First-principles data

Calculations on the rhombohedral intermetallic IrPd2Sn4(11-20) surface (#166) (10.5 Å film) with rev-vdW-DF2 yield an electron work function of 4.64 eV.

Calculations on the tetragonal intermetallic YAg2Al2(110) surface (#129) (4.2 Å film) with PBEsol yield an electron work function of 4.22 eV.

With r²SCAN, we obtain for the (010) surface of Sr2Au3Ag (Cm) (9.4 Å film) an electron work function of 3.34 eV.

With PBEsol, we obtain for the orthorhombic Zr2BN(001) surface (#63) (8.0 Å film) an electron work function of 3.26 eV.

With LDA, we obtain for the (010) surface of Pd3Sb2 (Ibam) (21.7 Å film) an electron work function of 4.65 eV.

Calculations on vanadium substituting for W (next to 5 S and 1 Te) in a sheet of W2S3Te (1 in 12) with LDA (remark: doubtful) yield an electron work function of 5.92 eV.

With PBEsol, we obtain for a (101) film of Zr2TiZn3 (about 12 Å thick ({310} on the underlying cubic axes), with Mg for the outermost Zn) an electron work function of 3.44 eV.

With r2SCAN+SOC, we obtain for the (100) surface of HfNb2B4 (Immm) (7.9 Å film) an electron work function of 4.02 eV.

With vdW-DF-cx, we obtain for the tetragonal intermetallic BaPdSn3(100) surface (#107) (7.3 Å film) an electron work function of 3.44 eV.

With r²SCAN, we obtain for the (11-20) surface of HfNb2VN4 (P3m1) (5.9 Å film) an electron work function of 3.77 eV.

Calculations on the tetragonal intermetallic LaPd5Ag2(100) surface (#139) (6.2 Å film) with r²SCAN yield an electron work function of 3.97 eV.

Calculations on a (001)-oriented surface of monoclinic sodium iridium oxide (Na2IrO4) (#12) (10.4 Å film) with TASK yield an electron work function of 4.29 eV.